First-principles data

When CH3C(C)CH adsorbed on Ru(0001) precovered with 2.0 CN per nm² (1.02 nm² cell) is calculated with rev-vdW-DF2, the shortest bond from adsorbate C to surface Ru is 1.99 Å, the longest C-C bond length within the adsorbate is 1.50 Å and the longest C-H bond length within the adsorbate is 1.11 Å.